crystal & space group & observed & theory & remark & enthalpy of formation [eV atom⁻¹] \\
\hline
Sr$_{3}$RhC$_{3}$P$_{2}$N & Pm, monoclinic & - & PET-OMat-S (machine-learned potential) & - & -0.35 \\
LaCuO$_{3}$ & P2$_{1}$/c, monoclinic & - & PBEsol & - & -1.97 \\
YGa6 & P4/nbm & - & PET-OMAD-S (machine-learned potential) & - & -0.34 \\
RuSnPb & Ima2, orthorhombic & - & PBEsol & - & 0.04 \\
SnTe$_{5}$ & Cmcm, orthorhombic & - & r²SCAN+rVV10 & - & 0.08 \\
Mg2Sc2Pd3Pt9 & I4/mmm & - & MACE-MPA-0 (machine-learned potential) & - & -0.80 \\
Ni$_{3}$Pt$_{5}$Si$_{4}$ & I$\bar{4}$2m, tetragonal & - & PBEsol & - & -0.65 \\
Ba$_{3}$SrCa$_{2}$O$_{6}$ & P$\bar{6}$2m, hexagonal & - & SevenNet-0 (machine-learned potential) & - & -2.59 \\
Nb$_{3}$Ru$_{4}$Cu & I4/mmm, tetragonal & - & r2SCAN & - & -0.28 \\
Y$_{4}$P$_{4}$Te$_{3}$Se & Cm, monoclinic & - & PET-MAD-S 1.6 (machine-learned potential) & - & -1.37 \\
Fe$_{2}$Ir$_{2}$Rh$_{2}$Pt$_{3}$ & Cm, monoclinic & - & MACE-MPA-0 (machine-learned potential) & not the ground state & -0.07 \\
CsKTe3 & Cmc21 & - & HSE06 & - & -0.82 \\
LaYBi & P4/nmm, tetragonal & - & LDA & doubtful: it includes the strain energy of another functional's geometry & -0.77 \\
BaScSi & P4/nmm, tetragonal & - & r2SCAN & - & -0.56 \\
Ca2Au3InGa4 & P-4m2 & - & MS2 & - & -0.55 \\
BaYPt$_{2}$ & P4/mmm, tetragonal & - & MS-PBEl & doubtful: it includes the strain energy of another functional's geometry & -0.90 \\
PdPtGe & P4/nmm, tetragonal & - & HSE06 & doubtful: it includes the strain energy of another functional's geometry & -0.64 \\
Rb$_{4}$HfTe$_{4}$ & I$\bar{4}$2m, tetragonal & - & r²SCAN+SOC & doubtful: it includes the strain energy of another functional's geometry & -1.23 \\
In$_{2}$MnTeO$_{8}$ & Cmmm, orthorhombic & - & PBEsol & - & -1.41 \\
orthorhombic PbO & - & formation enthalpy -217.3 kJ/mol, or -1.126 eV/atom (massicot, 298 K) & r²SCAN+D3(BJ) & - & -1.29 \\
ScInGa2O6 & Imm2 & - & LDA & doubtful: it includes the strain energy of another functional's geometry & -2.66 \\
Y$_{6}$CSe$_{3}$S$_{2}$ & C2/m, monoclinic & - & HSE06 & doubtful: it includes the strain energy of another functional's geometry & -1.91 \\
Y4AuAl3 & P4/mmm & - & HSE06 & doubtful: it includes the strain energy of another functional's geometry & -0.58 \\
Ba$_{3}$Zn$_{2}$Sn$_{2}$Pb$_{2}$ & Cm, monoclinic & - & BEEF-vdW & doubtful: it includes the strain energy of another functional's geometry & -0.46 \\